Simulation summary

HSE06, with r2SCAN's spin-orbit correction predicts that AgCd₂AlS₄ (Pmn2₁) (light: 638, lifetime: 1, gap: HSE06, bands: semilocal) has a calculated band-gap energy (Eg) in the PV cell of 2.64 eV. r2SCAN gives Fe₃Al₂Si₄(010) surface (Cmcm) (no spin) a vacuum work function of 3.9 eV. TASK gives Sr₃SnCl₈ (I4/mmm) a calculated band gap of 5.1 eV. r2SCAN+rVV10 gives NaSbI₄ (C2/m) a volume per atom of 39 Å^3/atom.